First-principles data

- gas-phase ion-pair formation e⁻ + Ga(acac)3 → Ga(acac)2⁺ + acac⁻ + e⁻, acac: acetylacetonato: B2GP-PLYP-D3(BJ)//ωB97X-D3(BJ) (remark: not checked against measurements) thermochemical threshold energy at 0 K 6.07 eV
- amorphous SiO2 surface with OH at an areal density of 4.1 nm⁻², O atom (in a molecule with no bond to the surface; bonded to C and Si; accepting an H bond from O; one of 2 alike) of intact adsorbed Si(nPr)(OMe)3, 0.69 nm⁻² coverage: r²SCAN on r²SCAN+rVV10 geometries (remark: one small patch, and a learned potential made the glass; the surface is metastable, as it has a lower form) Bader charge of O (ground state) -1.39 e, Bader charge of O (with the core hole, counting its charge) -0.79 e, adsorbate's gain of Bader electrons with the core hole (which overstates the charge transfer) 0.08, range of the initial-state O 1s shifts over the like atoms (highest less lowest) 0.06 eV